First-principles data

Pb2ZrTiO6 (R3m, rhombohedral), Mn_Zr center | DFT-HSE06 (remark: less sure for a partly filled d or f shell; a charge may not be stable; the host's gap is unsure; this method missed its lab check) | (3+/0) thermodynamic transition level above the valence band edge 0.24 eV | (3+/0) thermodynamic transition level below the conduction band edge 3.68 eV
the reaction Rh(cyclo[CCHCHCHCH])(CH2CHCHCH2)* → Rh(CH2CHCHCH2)* + cyclo[CCHCHCHCH]* on Rh(100) | harmonic transition-state theory on optB88-vdW//rev-vdW-DF2 (remark: the same calculation in rev-vdW-DF2 missed its lab check on barriers) | log10 k_b (s⁻¹ per site, unit coverages) at 300 °C 11.4
rhombohedral BaTiO3 (R3m), interstitial Pt, in the growth that favours it most, with chemical potentials relative to the elements of 0 eV for Pt | r²SCAN with HSE06 band edges (remark: not converged with the cell's size; a lower state may be missing; an unsure finite-size correction; not checked against measurements) | E_f(q = +5, E_F = E_VBM) -1.93 eV
the first transition state in the aqueous cleavage of the Si-O bond of Si(CH2CH2CF3)(OH)2-OSiH3 (a cluster model of a low-k film or a silane's monolayer) by water, 3 further explicit waters, in pure water, associative path; at this point: Si-O forms and 2 H transfers | ωB97M-V/SMD//B3LYP-D4 | Wiberg bond index (WBI) for the Si-O bond to the departing group 0.55 | IAO partial charge of the central Si 1.77 e | IAO-derived partial atomic charge on the O being displaced -1.04 e | Wiberg bond index of the forming Si–O bond 0.49
free-standing α-Ga2O3(10-10) thin film (corundum, R-3c, 10 cation layers), orientation given for a 5.0 × 5.0 × 13.4 Å bulk cell, each surface carrying 3 adsorbed HF per 67 Å² | r²SCAN+rVV10 (remark: not checked against measurements) | average bond distance in metal layer 1 counting inward from the surface (mean of top and bottom) 1.920 Å | average bond distance in metal layer 2 counting inward from the surface (mean of top and bottom) 1.970 Å | average bond distance in metal layer 3 counting inward from the surface (mean of top and bottom) 1.974 Å | average bond distance in metal layer 4 counting inward from the surface (mean of top and bottom) 1.984 Å | average bond distance in metal layer 5 counting inward from the surface (mean of top and bottom) 1.984 Å
α-cristobalite SiO2(101) terminated by 4.9 non-geminal single silanol groups per nm², reaction O-Ta(NMe2)4* + O3 → O-Ta(NMe2)3(NMeCH2-OOOH)* (oxidant's insertion; following O-H* + Ta(NMe2)5 → O-Ta(NMe2)4* + HNMe2; the grafted Ta is bonded to one O of the surface), 1.63 nm² surface cell | HSE06-D3(BJ)//r²SCAN+rVV10 (remark: not checked against measurements; a higher saddle may lie on the way; a spin crossing wasn't calculated; an electron probably moves on adsorption; one determinant describes ozone poorly; the surface has already gained unpaired spins) | E_a from the adsorbed state 0.74 eV
chlorinated monoclinic HfO2(-111), with 9.2 Cl per nm², reaction Hf(CH3COO)* + Cl* + CH3COOH(g) → Hf(CH3COO)2* + HCl(g) at a top Hf atom (originally bonded to 4 O and 3 Cl), 1.31 nm² cell | r²SCAN+rVV10 (remark: not checked against measurements; includes the strain of a crowded layer; may include a rearrangement of the surface) | ΔE_rxn for the ligand-uptake step -0.68 eV
Ga_Hf near the a-HfO2/a-InGa3Zn2O8 interface, site in the amorphous HfO2 film, 1.7 Å off interface 1, CN = 5 (O) | HISS (remark: one site in one model; the same calculation in HSE06 missed its lab check) | E_t − E_v (0/-1), a-InGa3Zn2O8 1.60 eV
wurtzite-structure ZnO with 4.17% cation-site occupancy by aluminum and 2.08% charge-compensating metal-site vacancies, unstressed, one Zn45Al2O48 SQS, +P to −P along the lowest unconstrained path located, 48 f.u. switched | r²SCAN+rVV10 (remark: not checked against measurements) | ΔE_sw (switching barrier) 52.6 meV per formula unit
MgZn7Se8 (F-43m, cubic), Ti_i center, ordered alloy, at the chemical-potential limit that minimizes the defect formation energy, μ_Ti = -0.95 eV referenced to the element | r²SCAN with HSE06 band edges (remark: a lower state may be missing; not checked against measurements) | E_f(q = +2, E_F = E_VBM) -0.64 eV | E_f(q = +1, E_F = E_VBM) 0.85 eV | defect formation energy E^f for a mid-gap Fermi level 1.86 eV
clean (100) facet of the cubic polymorph of TaN (distorted structure), C atom (in C12H30N4W; bonded to 3 H and N; one of 4 alike) of reacted W(NtBu)2(NMe2)2 (split into C10H24N3W (on N and Ta) and C2H6N (on Ta)), surface concentration Γ = 0.65 nm⁻² | r²SCAN on r²SCAN+rVV10 geometries (remark: the thin slab distorts; the surface is metastable, as it has a lower form; other products may be lower) | net Bader charge of the carbon atom in the ground state 0.32 e | final-state Bader charge of C, including the core-hole charge -0.78 e | adsorbate Bader electron gain in the core-hole state (overstates charge transfer) 0.55 | spread of the C 1s initial-state shifts across like atoms (highest minus lowest) 0.31 eV
amorphous In-Ga-Zn oxide (In:Ga:Zn = 3:1:1), In atom (bonded to 5 O; 2.93 Å from the defect) at an O vacancy (charge +2; the missing O was bonded to 3 In and 1 Zn; nearest metals In at 2.5 Å, In at 2.6 Å, Zn at 2.7 Å, In at 2.9 Å and In at 3.4 Å) | HSE06 on r²SCAN geometries (remark: such values missed their lab check, which had only other elements; a learned potential made the glass) | indium-115 quadrupolar coupling C_Q 395 MHz
Mg and Ti co-doped wurtzite AlN (8.33% and 8.33% of cation sites, respectively), (0001) film, ε_xx = ε_yy = +3%, single SQS cell (Al40Mg4Ti4N48), lowest unconstrained switching pathway found, 48 f.u. switched | DFT (LDA) (remark: not checked against measurements) | ΔE_sw (switching barrier) 64.7 meV per formula unit
2H-WSe2, P_Se-V_Se complex, 2H polytype, at the measured lattice, charge -1, C1 symmetry, local vibrational mode: the 3rd highest of 3 | DFT-r2SCAN (remark: may lie within the host's longitudinal optical band) | fraction of the mode's kinetic energy localized on the defect's P atom 0.84 | squared amplitude of the normalized mass-weighted eigenvector on a W atom 2.46 Å from the defect P 0.07 | squared amplitude of the normalized mass-weighted eigenvector on a W atom 2.42 Å from the defect P 0.04 | tilt of the defect P atom's oscillation direction away from the c-axis 84 °
Cl loss from Si2Cl6* to give SiCl2SiCl3* and Cl* on the Si-terminated (112) facet of tetragonal-phase MoSi2 already carrying 4.8 I adatoms per nm², surface cell area 1.24 nm² | RPBE//rev-vdW-DF2 (remark: the barrier may be too high, as the path starts above the reactants' lowest state; the surface itself rearranges; the layer rearranges into a higher form than its reference, and a lower one may exist; the reactant is unbound in this method, so this means little) | reaction barrier measured from the adsorbed reactant 3.65 eV
wurtzite GaN, Ca_Ga-Cd_Ga complex, total magnetization (μB): 1 for q = -1, 0 for q = -2, metastable minimum for q = -2 | HISS (remark: the pair isn't bound at some charges) | generalised configuration coordinate offset ΔQ between the -1 and -2 charge states 2.13 amu^½ Å | largest atomic displacement between the -1 and -2 charge states 0.16 Å
the aqueous cleavage of the Sc-N bond of ScCl2(H2O)-NHSc(OH)2(H2O) (a cluster model of ScN) by HF with H3O⁺, 3 further explicit waters, etchant at 1 mol/L, its parts already together, a path on which the metal first binds the new group | ωB97M-V/SMD//B3LYP-D4 (remark: this method missed its lab check; a structure keeps a stray imaginary mode; rough, as its top isn't a saddle; the metal has fewer neighbors than in many solids, so may react far more easily than its film; the metal may hold too few waters; ωB97M-V's barriers on metals are below measured ones; forms with a further bridge, which can be much lower, were left out) | in vacuo electronic energy contribution to the free energy of activation at 25 °C 92.4 kJ mol⁻¹ | contribution of implicit solvation to the free energy of activation at 25 °C -15.2 kJ mol⁻¹ | zero-point correction to the Gibbs free energy barrier at 25 °C -6.5 kJ mol⁻¹ | thermal correction to ΔH‡ at 25 °C (ZPE not included) 0.5 kJ mol⁻¹ | ΔG‡ − ΔH‡ at 25 °C (entropic term, −TΔS‡) -1.7 kJ mol⁻¹
second intermediate in the aqueous cleavage of the Si-O bond of Si(OH)2-O in the ring Si(OH)2O(SiH2O)3 (a cluster model of SiO2) by HF with HCl, 3 further explicit waters, etchant at 1 mol/L, its parts already together, associative path; at this point: adduct | ωB97M-V/SMD//B3LYP-D4 | Wiberg bond index (WBI) for the Si-O bond to the departing group 0.41 | IAO partial charge of the central Si 1.94 e | IAO-derived partial atomic charge on the O being displaced -0.87 e | Wiberg bond index of the newly formed Si–F bond 0.54
amorphous phase of In-Ga-Zn-O with 3:2:1 cation stoichiometry, O atom (bonded to 1 In, 1 Ga and 1 Zn; 3.67 Å from the defect) at an O vacancy holding one H (charge +1; as H on metal; the missing O was bonded to 1 In, 1 Ga and 1 Zn; nearest metals Ga at 1.8 Å, Zn at 1.9 Å, In at 2.3 Å, Ga at 3.2 Å and Ga at 3.5 Å) | DFT-r2SCAN (remark: not checked against measurements; a learned potential made the glass; without the cell's charged background, about 0.2 eV higher per unit of positive charge; with the core hole its sign may differ) | initial-state ΔBE(O 1s) vs. the O mean in the defect-free film 0.34 eV | O 1s binding energy shift without final-state effects, relative to the same atom in the absence of the defect -0.06 eV
polar orthorhombic (Pca21) HfO2 with Ca on 6.25% of the cation sites and compensating vacancies on 3.12% of the O sites, clamped to the polar phase's (001) plane at -2% biaxial strain, in its own lowest orientation, one quasi-random Hf30Ca2O62 cell | HSE06 on r²SCAN+rVV10 geometries (remark: not checked against measurements) | calculated bandgap (counting any defect levels) 5.2 eV
the reaction CH3OH* → CH3* + OH* on Si-terminated Mo5Si3(110) | rev-vdW-DF2 (remark: this method missed its lab check; a structure isn't fully relaxed) | reaction barrier measured from the adsorbed reactant 0.93 eV | E_TS − E(gas-phase reactant) 0.30 eV
diamond cubic Si (Fd-3m), Ga on Si's site next to Te on Si's site, charge 0, spin 1/2, about C3v symmetry, nucleus: Si with 4 Si at 2.35 to 2.36 Å, 3.65 Å from the atom with the most spin, mean of 6 alike | PBEsol on HSE06 geometries (remark: the cell is far too small for this state; sensitive to the k-mesh; the isotropic part lacks core polarization) | isotropic hyperfine constant a(²⁹Si) -8.31 MHz | b(²⁹Si) (A∥ = a + 2b) -0.36 MHz
monoclinic ZrO2, Ca_Zr-Cl_O complex, charge 0, spin 1/2, on the O site with 3 Zr at a mean 2.09 Å, about C1 symmetry, nucleus: O with 2 Zr at 2.13 to 2.22 Å, 1 Ca at 2.31 Å, 1 Cl at 2.43 Å and 1 O at 2.44 Å, with the most spin | DFT-HSE06 (remark: this charge is never the stable one) | a_iso(¹⁷O) -45.3 MHz | anisotropic ¹⁷O hyperfine coupling constant b (A∥ = a + 2b) -117 MHz | nuclear quadrupole coupling constant of ¹⁷O -12.9 MHz | quadrupole asymmetry parameter 0.08 | spin-up minus spin-down electron count in the atom's Voronoi cell 0.747 electrons | PAW-sphere s spin population of the atom 0.011 electrons
amorphous indium-gallium oxide (2:1 In:Ga), 24 Ga atoms, quenched, defect-free, sample ID 4 | DFT-r2SCAN (remark: such values missed their lab check; a learned potential made the glass) | mean absolute C_Q(⁷¹Ga) (all sites) 18.2 MHz | mean gallium-71 quadrupolar coupling magnitude C_Q for the 7 atoms with 4 oxygen nearest neighbours 19.7 MHz | mean gallium-71 quadrupolar coupling magnitude C_Q for the 16 atoms with 5 oxygen nearest neighbours 17.9 MHz